At the r2SCAN level, Ti2Mn2Ir2AlSi (P-4m2) shows a d<sub>NN</sub>(Mn–Si) of 2.56 Å, a d<sub>NN</sub>(Ti–Ir) of 2.56 Å, a d<sub>NN</sub>(Ti–Mn) of 2.56 Å and a d<sub>NN</sub>(Ir–Al) of 2.59 Å.
According to r2SCAN, the Ba-Sr-Cu compound BaSrCu<sub>10</sub> (Pmmm, no. 47) has a d<sub>NN</sub>(Cu–Cu) of 2.48 Å, a d<sub>NN</sub>(Sr–Cu) of 3.03 Å and a d<sub>NN</sub>(Ba–Cu) of 3.09 Å.